## tetragonal PdF2
r²SCAN results
MFP below which phonons contribute 50% of κ_lat at 300 K (r²SCAN, BTE): 24.8 nm
four-phonon contribution to the total scattering rate of heat-carrying phonons at 300 K (BTE, r2SCAN): 13.3 %
r2SCAN gain in phonon thermal conductivity at 300 K with all elements monoisotopic: 1.14 %

## Ce5Ti2O12 in C2/m
r²SCAN results
MFP below which phonons contribute 50% of κ_lat at 300 K (r²SCAN, BTE): 49.9 nm
four-phonon contribution to the total scattering rate of heat-carrying phonons at 300 K (BTE, r2SCAN): 7.8 %

## InSb3Se6 in P21/m
r²SCAN+rVV10 results
MFP below which phonons contribute 50% of κ_lat at 300 K (r²SCAN, BTE): 13.2 nm
isotopically pure average lattice thermal conductivity at 300 K (r2SCAN, BTE): 1.05 W/mK
four-phonon contribution to the total scattering rate of heat-carrying phonons at 300 K (BTE, r2SCAN): 9.0 %
phonon thermal conductivity κph in the direction where it is highest, from the Boltzmann equation with r2SCAN at 300 K: 1.99 W/mK

## Mn3TeO6 in R-3
r²SCAN results
MFP below which phonons contribute 50% of κ_lat at 300 K (r²SCAN, BTE): 25.0 nm
four-phonon contribution to the total scattering rate of heat-carrying phonons at 300 K (BTE, r2SCAN): 10.1 %

## Ge2Se3 in R-3m
r²SCAN+rVV10 results
MFP below which phonons contribute 50% of κ_lat at 300 K (r²SCAN, BTE): 9.5 nm
four-phonon contribution to the total scattering rate of heat-carrying phonons at 300 K (BTE, r2SCAN): 6.2 %

## spinel MnFe2O4 in Fd-3m
r²SCAN results
MFP below which phonons contribute 50% of κ_lat at 300 K (r²SCAN, BTE): 84.3 nm
four-phonon contribution to the total scattering rate of heat-carrying phonons at 300 K (BTE, r2SCAN): 7.0 %

## ilmenite-type MnSnO3 in R-3
r²SCAN results
MFP below which phonons contribute 50% of κ_lat at 300 K (r²SCAN, BTE): 53.0 nm
four-phonon contribution to the total scattering rate of heat-carrying phonons at 300 K (BTE, r2SCAN): 7.6 %

## Ba3Ta2O7 in I4/mmm
r²SCAN results
MFP below which phonons contribute 50% of κ_lat at 300 K (r²SCAN, BTE): 35.2 nm
four-phonon contribution to the total scattering rate of heat-carrying phonons at 300 K (BTE, r2SCAN): 6.8 %

## zincblende CoO
r²SCAN results
MFP below which phonons contribute 50% of κ_lat at 300 K (r²SCAN, BTE): 207.4 nm
four-phonon contribution to the total scattering rate of heat-carrying phonons at 300 K (BTE, r2SCAN): 29.8 %
r2SCAN gain in phonon thermal conductivity at 300 K with all elements monoisotopic: 0.07 %

## Y4NiMn3O12 in P-1
r²SCAN results
MFP below which phonons contribute 50% of κ_lat at 300 K (r²SCAN, BTE): 38.5 nm
four-phonon contribution to the total scattering rate of heat-carrying phonons at 300 K (BTE, r2SCAN): 4.7 %

## MgZr4O9 in C2/m
r²SCAN results
MFP below which phonons contribute 50% of κ_lat at 300 K (r²SCAN, BTE): 23.2 nm
isotopically pure average lattice thermal conductivity at 300 K (r2SCAN, BTE): 6.55 W/mK
four-phonon contribution to the total scattering rate of heat-carrying phonons at 300 K (BTE, r2SCAN): 4.8 %

## ZrTiInN in P-3m1
r²SCAN results
MFP below which phonons contribute 50% of κ_lat at 300 K (r²SCAN, BTE): 38.1 nm
four-phonon contribution to the total scattering rate of heat-carrying phonons at 300 K (BTE, r2SCAN): 7.1 %

## Ba2W2N5 in C2/m
r²SCAN results
MFP below which phonons contribute 50% of κ_lat at 300 K (r²SCAN, BTE): 4.7 nm
four-phonon contribution to the total scattering rate of heat-carrying phonons at 300 K (BTE, r2SCAN): 19.7 %

## TlPd2Te3 in P-3m1
r²SCAN+rVV10 results
MFP below which phonons contribute 50% of κ_lat at 300 K (r²SCAN, BTE): 34.5 nm
four-phonon contribution to the total scattering rate of heat-carrying phonons at 300 K (BTE, r2SCAN): 11.4 %

## Ba2AgCoN2 in Pmmm
r²SCAN results
MFP below which phonons contribute 50% of κ_lat at 300 K (r²SCAN, BTE): 17.4 nm
four-phonon contribution to the total scattering rate of heat-carrying phonons at 300 K (BTE, r2SCAN): 25.1 %

## InSe3 in P1
r²SCAN+rVV10 results
MFP below which phonons contribute 50% of κ_lat at 300 K (r²SCAN, BTE): 14.4 nm
four-phonon contribution to the total scattering rate of heat-carrying phonons at 300 K (BTE, r2SCAN): 11.4 %